Calculated properties

* grain boundary diffusion of Cu along the Σ7 (321)[-111] symmetric tilt boundary in fcc Ir: DFT-r2SCAN (remark: this method missed its lab check) activation energy for diffusion along [-111] (including any defect formation energy) 2.62 eV, activation energy for diffusion along [1-45] (including any defect formation energy) 2.70 eV, minimum activation energy over directions, referenced to bulk diffusion -1.39 eV, activation energy of the triple product sδD_gb minus that of bulk diffusion (easiest direction) -1.56 eV